Task: estimate the SevenNet-l3i5 (machine-learned potential) result for the (100) surface of MnFeHfSi2 (I-4m2) (5.5 Å film).
Answer: specific surface energy 2.3 J/m2

Task: estimate the PBEsol result for triclinic TaSiC₂ (P1).
Answer: average DOS within approximately ±0.4 eV of the Fermi level 0.326 states/eV per atom

Task: estimate the r²SCAN result for tetragonal Mg₄Ga₂N (I4₁/amd).
Answer: average DOS within approximately ±0.4 eV of the Fermi level 0.140 states/eV per atom

Task: estimate the PBEsol result for Zr12Al5InN6 (P-62m).
Answer: volume 16 Å3/atom

Task: estimate the HISS result for tetragonal NbMnAu₂ (P4/mmm).
Answer: average DOS within approximately ±0.4 eV of the Fermi level 0.442 states/eV per atom and largest atomic spin magnetic moment 4.530 μB

Q: What does LDA give for a rhombohedral Ti₃N(101̄0) slab (R3̄c) (5.9 Å thick film)?
A: The average DOS within approximately ±0.2 eV of the Fermi level is 1.101 states/eV per atom.

Q: What does BLYP give for a rhombohedral Ca₂Mg₂Cu(112̄0) slab (R3̄m) (10.4 Å thick film) (remark: doubtful: it includes the strain energy of another functional's geometry)?
A: The specific surface energy is 0.4 J/m2.

Q: What does r2SCAN+SOC give for the (100) surface of V5GaAl2 (I4/mmm) (7.3 Å film)?
A: The WF is 4.5 eV.

Task: estimate the PBEsol result for a monoclinic Y₂NiF₈(110) slab (C2/m) (11.0 Å thick film).
Answer: ionization potential (IP) 5.1 eV

Task: estimate the PET-OMAD-S (machine-learned potential) result for a tetragonal TiSiSb(100) slab (P4/nmm) (9.0 Å thick film).
Answer: specific surface energy 1.5 J/m2

Q: What does r²SCAN give for trigonal MgYAl₄ (P3̄m1)?
A: The volume is 19 Å3/atom.

Task: estimate the mBEEF result for a rhombohedral NiCuAl₃(112̄0) slab (R3m) (5.5 Å thick film) (remark: doubtful: it includes the strain energy of another functional's geometry).
Answer: specific surface energy 1.4 J/m2

Q: What does LDA give for Al substituting for Ge in La4Ge2As (I-42d) (1 in 8) (remark: doubtful: it includes the strain energy of another functional's geometry)?
A: The energy of substitution is 1.6 eV.

Task: estimate the HSE06 result for an arsenic dopant on a germanium site in rhombohedral ordered Ge₀.₁₂₅Si₀.₈₇₅ (R3̄m) (in-plane biaxial strain of +0.8%, (0001) orientation (pseudocubic {111}), 1-in-4 substitution) (remark: doubtful: it includes the strain energy of another functional's geometry).
Answer: energy of substitution -0.4 eV

Q: What does SOGGA give for a selenium dopant on a tellurium site in tetragonal MgPd₅Te (P4/mmm) (1/4 substitution) (remark: doubtful: it includes the strain energy of another functional's geometry)?
A: The energy of substitution is 0.3 eV.

Task: estimate the PET-OMat-S (machine-learned potential) result for CoMnS3 (P21/m) (remark: without LO-TO splitting).
Answer: top zone-centre optical mode 366 cm-1

Q: What does r2SCAN+SOC give for a tetragonal SrAu₂ZnSn(100) slab (I4̄m2) (11.0 Å thick film)?
A: The average DOS within approximately ±0.2 eV of the Fermi level is 0.447 states/eV per atom.

Q: What does DD-r2SCANH give for a neutral tellurium monovacancy (site 1 of 4) in rhombohedral ordered Cd₀.₂₅Zn₀.₇₅Te (R3m) (32-atom simulation cell)?
A: The theoretical maximum bandgap in the neighbourhood of the Fermi energy is 1.879 eV and the theoretical energy of the lowest unoccupied state relative to the highest occupied state is 1.879 eV.

Task: estimate the r²SCAN result for a phosphorus dopant on a germanium site (site 6 of 6) in monoclinic SnSi₆CGe₆ (Cm) (1/18 substitution).
Answer: energy of substitution -0.4 eV

Task: estimate the PBEsol result for a neutral germanium monovacancy (site 3 of 6) in triclinic ordered Ge₀.₇₅Si₀.₂₅ (P1̄) (32-atom simulation cell, Si-rich chemical potentials) (remark: doubtful: it relaxed to a cell whose proportions differ from the given one's by over 8%).
Answer: E_f 2.3 eV

Q: What does HSE06 give for a neutral Pd interstitial in BaPt4Pd8 (C2/m) (26-atom cell)?
A: The average DOS within approximately ±0.4 eV of the Fermi level is 0.705 states/eV per atom.

Q: What does HSE12s give for a neutral silicon-on-tin antisite (site 5 of 5) in monoclinic Sn₅Ge₃Si₄ (Pm) (24-atom simulation cell)?
A: The average DOS within approximately ±0.4 eV of the Fermi level is 0.039 states/eV per atom.

Q: What does r²SCAN give for a neutral Sb-on-Ni antisite in CaNiSb2 (P4/nmm) (32-atom cell)?
A: The average outward movement of the atoms coordinating the defect site is 0.395 Å and the greatest distance moved by any host atom is 0.418 Å.

Q: What does r²SCAN give for a trigonal Ba₂Rh(101̄0) slab (P3̄m1) (15.4 Å thick film)?
A: The specific surface energy is 0.4 J/m2.